First-principles data

In2Ta2NbS6 (indium tantalum niobium sulfide) in R32, no. 155 by r²SCAN -> R at λ = 450 nm 41 %, R at λ = 550 nm 30 %, R at λ = 633 nm 38 %, R at λ = 650 nm 40 %
Ba6AsSe2Cl3 in C2/m by r2SCAN+rVV10 -> R at λ = 450 nm 13 %, R at λ = 550 nm 12 %, R at λ = 633 nm 5 %, R at λ = 650 nm 4 %
La3HfP5 (lanthanum hafnium phosphide) in P63/mcm, no. 193 by r²SCAN -> R at λ = 450 nm 42 %, R at λ = 550 nm 44 %, R at λ = 633 nm 42 %, R at λ = 650 nm 42 %
Ba2PdAu3Ge4 (barium palladium gold germanide) in P-4m2, no. 115 by r²SCAN -> R at λ = 450 nm 41 %, R at λ = 550 nm 53 %, R at λ = 633 nm 53 %, R at λ = 650 nm 54 %
PrOs2 intermetallic in Fd-3m, no. 227 by r²SCAN -> R at λ = 450 nm 71 %, R at λ = 550 nm 65 %, R at λ = 633 nm 74 %, R at λ = 650 nm 75 %
Fe6RhSi in P4/mmm by r²SCAN -> R at λ = 450 nm 54 %, R at λ = 550 nm 59 %, R at λ = 633 nm 63 %, R at λ = 650 nm 63 %
ScWB2 (scandium tungsten boride) in P2/c, no. 13 by r²SCAN -> R at λ = 450 nm 48 %, R at λ = 550 nm 47 %, R at λ = 633 nm 49 %, R at λ = 650 nm 49 %
YMg7Zn5 intermetallic in Imm2, no. 44 by r²SCAN -> R at λ = 450 nm 76 %, R at λ = 550 nm 76 %, R at λ = 633 nm 75 %, R at λ = 650 nm 75 %
YMgPd4In2 in R-3m by r²SCAN -> R at λ = 450 nm 39 %, R at λ = 550 nm 55 %, R at λ = 633 nm 62 %, R at λ = 650 nm 63 %
Ta2FeCo3 intermetallic in R-3m, no. 166 by r²SCAN -> R at λ = 450 nm 58 %, R at λ = 550 nm 58 %, R at λ = 633 nm 60 %, R at λ = 650 nm 60 %
Eu2AgSi3 in Fddd by r²SCAN -> R at λ = 450 nm 44 %, R at λ = 550 nm 42 %, R at λ = 633 nm 39 %, R at λ = 650 nm 38 %
SrTaGe3 (strontium tantalum germanide) in P63/mmc, no. 194 by r²SCAN -> R at λ = 450 nm 49 %, R at λ = 550 nm 52 %, R at λ = 633 nm 53 %, R at λ = 650 nm 53 %
Sr2Pd4AgBi3 intermetallic in P-4m2, no. 115 by r2SCAN+rVV10 -> R at λ = 450 nm 41 %, R at λ = 550 nm 48 %, R at λ = 633 nm 53 %, R at λ = 650 nm 52 %
SrY3Mg4 intermetallic in P4/mmm, no. 123 by r²SCAN -> R at λ = 450 nm 51 %, R at λ = 550 nm 52 %, R at λ = 633 nm 55 %, R at λ = 650 nm 55 %
Y2CuIn8 intermetallic in P4/mmm, no. 123 by r²SCAN -> R at λ = 450 nm 68 %, R at λ = 550 nm 71 %, R at λ = 633 nm 72 %, R at λ = 650 nm 72 %
La2PdZn5 intermetallic in Cmcm, no. 63 by r²SCAN -> R at λ = 450 nm 53 %, R at λ = 550 nm 60 %, R at λ = 633 nm 65 %, R at λ = 650 nm 66 %
SrMg11Al intermetallic in C2/m, no. 12 by r²SCAN -> R at λ = 450 nm 84 %, R at λ = 550 nm 83 %, R at λ = 633 nm 83 %, R at λ = 650 nm 83 %
Sc3AgAl3Sn2 intermetallic in P-62m, no. 189 by r²SCAN -> R at λ = 450 nm 50 %, R at λ = 550 nm 51 %, R at λ = 633 nm 56 %, R at λ = 650 nm 55 %
Ir2Sn3 intermetallic in P63/mmc, no. 194 by r²SCAN -> R at λ = 450 nm 47 %, R at λ = 550 nm 46 %, R at λ = 633 nm 48 %, R at λ = 650 nm 49 %
VCoRhGe (vanadium cobalt rhodium germanide) in I-4m2, no. 119 by r²SCAN -> R at λ = 450 nm 59 %, R at λ = 550 nm 59 %, R at λ = 633 nm 56 %, R at λ = 650 nm 56 %
SmPd2Si (samarium palladium silicide) in Pnma, no. 62 by r²SCAN -> R at λ = 450 nm 44 %, R at λ = 550 nm 54 %, R at λ = 633 nm 54 %, R at λ = 650 nm 55 %
PdCu6Ga intermetallic in P-6m2, no. 187 by r²SCAN -> R at λ = 450 nm 62 %, R at λ = 550 nm 71 %, R at λ = 633 nm 73 %, R at λ = 650 nm 73 %
Mn3Sn intermetallic in Fm-3m, no. 225 by r²SCAN -> R at λ = 450 nm 42 %, R at λ = 550 nm 44 %, R at λ = 633 nm 43 %, R at λ = 650 nm 45 %
YMg6Ag6 in Immm by r²SCAN -> R at λ = 450 nm 61 %, R at λ = 550 nm 72 %, R at λ = 633 nm 81 %, R at λ = 650 nm 82 %
Ca3Cu2Sn4 intermetallic in C2/m, no. 12 by r²SCAN -> R at λ = 450 nm 52 %, R at λ = 550 nm 47 %, R at λ = 633 nm 48 %, R at λ = 650 nm 47 %
Sc4MgIr3 in R-3m by r²SCAN -> R at λ = 450 nm 35 %, R at λ = 550 nm 52 %, R at λ = 633 nm 61 %, R at λ = 650 nm 62 %
ScNbMn4 in R3m by r²SCAN -> R at λ = 450 nm 51 %, R at λ = 550 nm 55 %, R at λ = 633 nm 55 %, R at λ = 650 nm 55 %
FeCo3 intermetallic in I4/mmm, no. 139 by r²SCAN -> R at λ = 450 nm 56 %, R at λ = 550 nm 64 %, R at λ = 633 nm 63 %, R at λ = 650 nm 63 %
LiNdSn intermetallic in P63mc, no. 186 by r²SCAN -> R at λ = 450 nm 38 %, R at λ = 550 nm 45 %, R at λ = 633 nm 50 %, R at λ = 650 nm 50 %
RhPtZn4Ge2 (rhodium platinum zinc germanide) in P-6m2, no. 187 by r²SCAN -> R at λ = 450 nm 52 %, R at λ = 550 nm 53 %, R at λ = 633 nm 53 %, R at λ = 650 nm 53 %
Ag5S2F2 in C2/m by r²SCAN -> R at λ = 450 nm 23 %, R at λ = 550 nm 17 %, R at λ = 633 nm 14 %, R at λ = 650 nm 15 %
Pd2Cu2Zn7 in Imm2 by r²SCAN -> R at λ = 450 nm 56 %, R at λ = 550 nm 63 %, R at λ = 633 nm 70 %, R at λ = 650 nm 72 %